According to CAM-B3LYP, Sb on the S site (Sb(S)) (site 3 of 3) in Pb6 S5 Se1 [Pmmm] (1/10 substitution) (remark: doubtful: the result may have an error that comes from the set-up or the analysis) has a theoretical widest DOS gap near the Fermi level E_F of 0.366 eV. According to GGA-PBEsol, Cl1 K1 Mo1 O5 P1(100) surface [P4/nmm] (12.9 Å thick) has a total magnetic moment per atom of 0.11 Bohr magnetons per atom. At the r²SCAN level, Na2 Pt1 Se2(100) surface [Cmc2₁] (5.6 Å thick) shows a work function Φ of 4.26 eV. At the GGA-PBEsol level, a (110) surface slab of Ca1 P3 (approximately 11 Å thick, with As on the outermost P sites) shows an average DOS within approximately ±0.2 eV of the Fermi level of 0.425 states/eV per atom. According to r2SCAN+SOC, the neutral H interstitial (Hᵢ) in ordered W₁.₅Mo₀.₅C [P2/m] (36-atom simulation cell, with respect to the elemental phases) has a defect formation energy of 0.55 eV. According to GGA-PBEsol, a (110) film of TiV5 (about 14 Å thick ({211} on the underlying cubic axes), with Cr for the outermost V) has a work function Φ of 4.38 eV. At the GGA-PBEsol level, a (101̄0) surface slab of Pt2 Sc3 (approximately 12 Å thick, with Ni on the outermost Pt sites) shows a work function Φ of 3.63 eV. At the r²SCAN level, As6 Ca3 Hf1 Sc2(010) surface [C2/m] (5.9 Å thick) shows an average DOS within approximately ±0.2 eV of the Fermi level of 0.541 states/eV per atom. According to PET-OMAD-S (machine-learned potential), ordered Hg₀.₅Zn₀.₅S [I4̄2d] has a polycrystalline shear modulus in the Voigt-Reuss-Hill approximation of 23.85 GPa, an aggregate Young's modulus Y (VRH) of 63.98 GPa, a c11 of 86.18 GPa, a c12 of 58.61 GPa, a c13 of 57.73 GPa and a c33 of 84.09 GPa. According to r²SCAN, Cd3 Se2 Te1(010) surface [Imm2] (13.2 Å thick) has an E_surf of 0.36 J/m². At the r²SCAN level, Cl on the Se site (Cl(Se)) (site 1 of 5) in Hf2 Pt3 Se5 Te5 [Cm] (1/10 substitution) (remark: doubtful: it includes the strain energy of another functional's geometry) shows a substitution energy E_sub of 0.10 eV. According to HSE, Cd1 Cl2 F2 Rb2 [I4/mmm] has a m_e* of 0.47 m₀. At the r²SCAN level, the (101) surface of Y2RhAl4Ge2 [I4/mmm] (8.1 Å film) shows a mean nearest-neighbour distance of 2.636 Å, a film thickness (nucleus to nucleus) of 7.371 Å and a shortest nearest-neighbor distance of 2.472 Å. At the GGA-PBEsol level, Sr4Zn4BiAs3F4 [I4mm] (remark: doubtful) shows a m_h* (harmonic average over directions) of 0.285 m₀. According to HSE, Bi4 Ce3 La1 Ni4 [P4̄3m] has a total magnetic moment per atom of 0.25 Bohr magnetons per atom. At the HISS level, C2 N2 Ti3 V1(010) surface [Cm] (5.9 Å thick) shows an average DOS within approximately ±0.2 eV of the Fermi level of 0.318 states/eV per atom. According to GGA-PBEsol, Mn2 Nb1 V1(110) surface [P4/mmm] (6.2 Å thick) (remark: doubtful) has an average DOS within approximately ±0.2 eV of the Fermi level of 0.998 states/eV per atom, a spin polarization near E_F of -29.75 % and a maximum site-projected spin moment of 1.463 μB. According to r²SCAN, the neutral O interstitial (Oᵢ) in Ir3 Y2 Zn1 [R3̄m] (periodic cell with 24 atoms) has a largest atomic shift in the host crystal of 0.354 Å. At the GGA-PBEsol level, H1 Lu1 O1 Se1(010) surface [P2₁/m] (3.9 Å thick) shows a VBM depth below vacuum of 4.97 eV. At the GGA-PBEsol level, Cr2 W1(001) surface [I4/mmm] (17.6 Å thick) shows a theoretical band gap E_g of 0.00 eV. At the HSE level, Ag1 C2 Rb1(110) surface [P4/mmm] (12.6 Å thick) shows a theoretical band gap E_g of 3.63 eV. At the N12 level, Cr1 F8 Sc2(110) surface [C2/m] (15.3 Å thick) shows a VBM depth below vacuum of 5.50 eV. At the DFT-LDA level, a neutral missing Ag atom (v(Ag)) in Ag1 Br3 Mn1 [C2/m] (periodic cell with 30 atoms) shows a theoretical widest DOS gap near the Fermi level E_F of 1.502 eV and a theoretical energy gap between occupied and unoccupied states of 0.000 eV. According to r²SCAN, a neutral B vacancy in Sc2Ir5B2Si [P4/mbm] (40-atom cell, from the pure elements) has a defect formation energy of 0.68 eV.